| Formula | Symmetry | Functional | Result | lab value |
|---|---|---|---|---|
| Sb₃AsNb₄O₁₆ | P1, triclinic | GGA-PBEsol | θD from the mean sound velocity 319.8 K | - |
| WV₂Ge₂Si₄ | C222, orthorhombic | GGA-PBEsol | θD from the mean sound velocity 614.5 K | - |
| Cu₂GeS₃ | Cmc2₁, orthorhombic | GGA-PBEsol | θD from the mean sound velocity 359.6 K | Cu2GeS3 (Cc): Debye temperature = 252 K |
| GaInB₂P₄ | Amm2, orthorhombic | PET-MAD-S 1.6 (machine-learned potential) | θD from the mean sound velocity 525.1 K | - |
| Rh2CdSn3 | Fmmm | GGA-PBEsol | θD from the mean sound velocity 245.1 K | - |
| MgZn₂Al₃ intermetallic | Cmmm, orthorhombic | HSE06 | θD from the mean sound velocity 333.8 K | - |
| Al₄Ga₃P₆Sb | R3m, rhombohedral | GGA-PBEsol | θD from the mean sound velocity 412.9 K | - |
| Hf2WN3 | Immm | GGA-PBEsol | θD from the mean sound velocity 365.2 K | - |
| RuRhAl₂ intermetallic | P4/mmm, tetragonal | BEEF-vdW | θD from the mean sound velocity 524.7 K | - |
| lithium beryllium zinc antimonide (Li₂BeZnSb₂) | P4̄m2, tetragonal | GGA-PBEsol | θD from the mean sound velocity 316.1 K | - |
| Mn₄InAl intermetallic | Cmmm, orthorhombic | GGA-PBEsol | θD from the mean sound velocity 513.8 K | - |
| Nb₆WAl intermetallic | Cmmm, orthorhombic | GGA-PBEsol | θD from the mean sound velocity 344.9 K | - |
| iron tantalum oxide (FeTaO₄) | F222, orthorhombic | PET-OMat-S (machine-learned potential) | θD from the mean sound velocity 395.0 K | - |
| cesium gold iodide (Cs₃AuI₂) | I4/mmm, tetragonal | N12 | θD from the mean sound velocity 85.22 K | - |
| barium magnesium telluride (BaMgTe₂) | R3m, rhombohedral | GGA-PBEsol | θD from the mean sound velocity 199.3 K | - |
| lutetium iron antimonide (Lu₃FeSb) | Pm3̄m, cubic | GGA-PBEsol | θD from the mean sound velocity 197.2 K | - |
| indium gallium antimonide (InGa₃Sb₄) | Cm, monoclinic | GGA-PBEsol | θD from the mean sound velocity 235.6 K | - |
| NbTi₂GeSi₅ | C2, monoclinic | GGA-PBEsol | θD from the mean sound velocity 686.5 K | - |
| SnAgCuSrSSe₃ | P1, triclinic | GGA-PBEsol | θD from the mean sound velocity 187.8 K; orientationally averaged effective hole mass (harmonic average) 1.095 mₑ | - |
| gallium scandium nitride (GaSc₄N₅) | I4̄, tetragonal | GGA-PBEsol | θD from the mean sound velocity 479.2 K | - |
| lanthanum molybdenum nitride (LaMoN₂) | P4/mmm, tetragonal | GGA-PBEsol | θD from the mean sound velocity 541.4 K | - |
| magnesium lead phosphide (MgPbP₂) | I4̄2d, tetragonal | GGA-PBEsol | θD from the mean sound velocity 244.0 K | - |
| potassium beryllium arsenide (KBeAs) | P6̄m2, hexagonal | vdW-DF2 | θD from the mean sound velocity 360.2 K | - |
| Hf3WN4 | Cmmm | GGA-PBEsol | θD from the mean sound velocity 504.3 K | - |